compound	space group	case	theory	remark	result
La2YScO6	Pm, #6	strontium atom occupying a lanthanum lattice site (SrLa) (site 2 of 2), 1 in 8	r²SCAN	doubtful: the cell isn't fully relaxed	net spin moment of the cell 1 μB; largest spin moment on one atom 0.146 μB
WCo	R-3m	(11-20) surface, 8.0 Å film	optB88-vdW	doubtful: it includes the strain energy of another functional's geometry	surface energy 2.80 J/m2
K2LiGaAs2	Cmce, #64	zinc atom occupying a gallium lattice site (ZnGa), 1 in 4	r²SCAN	-	substitution energy 0.82 eV
ordered InP0.2As0.2Sb0.6	Imm2, #44	neutral indium vacancy (VIn) (site 4 of 5), 30-atom cell, from the pure elements	SG4	doubtful: it includes the strain energy of another functional's geometry	defect formation energy 2.71 eV